The Si_Ga-Zn_Ga complex in CuAu-type As₂GaIn (mostly random alloy modeled as a (001) monolayer superlattice of In and Ga, 0 charge state, Cs point symmetry) was studied in r²SCAN, where its mean distance from Si to 4 As neighbours (for the defect's Si, 64-site cell, one k-point) equals 2.407 Å and its net spin moment equals 0 μB.